| Formula | System | Method | Remark | net growth per cycle of ruthenium at a deposition temperature of 100 °C [atoms/nm²] | net growth per cycle of ruthenium at a deposition temperature of 200 °C [atoms/nm²] | net growth per cycle of ruthenium at a deposition temperature of 300 °C [atoms/nm²] | net growth per cycle of ruthenium at a deposition temperature of 400 °C [atoms/nm²] |
|---|---|---|---|---|---|---|---|
| thermal Ru ALD (precursor: Ru(DMPD)2, reactant gas: N$_{2}$O, substrate: Ru(0001)) | doses: 10 Pa for 2 s then 100 Pa for 10 s, with 5 s purges, dmpd: 2,4-dimethylpentadienyl | a mean-field microkinetic model on RPBE//rev-vdW-DF2 (worse than guessing on published processes) | this model missed its lab check; the model has no sink for the precursor's carbon, so any that stays limits growth; no growth of Ru; that may be false, as this functional puts deposition too far uphill | 0.00 | 0.00 | 0.00 | -0.013 |